Computed values

Compound	Symmetry	Case	Theory	Result
ZrTiSi	No. 129	(100)-oriented surface, 9.4 Å film	r²SCAN	mean distance to the nearest neighbour 2.669 Å; distance between the film's outermost nuclei 7.678 Å; shortest distance between two atoms 2.610 Å
Fe5Co3PdNi	No. 99	-	SevenNet-l3i5 (machine-learned potential)	shear modulus (Hill average) 64.77 GPa; Young's modulus (Hill average) 170.5 GPa; elastic constant C11 217.2 GPa; elastic constant C12 94.44 GPa; elastic constant C13 145.8 GPa; elastic constant C33 186.0 GPa